{"formula": "O vacancy plus 2 extra F atoms near the interface between (001)-oriented bixbyite In₂O₃ and an amorphous Al₂O₃ overlayer", "case": "4.7 Å away from interface 1, within the bixbyite In₂O₃", "xc": "HSE", "remark": "one site in one model; shallow levels aren't counted", "lowest-energy charge state throughout the gap of In₂O₃ (bixbyite) [e]": 0.00}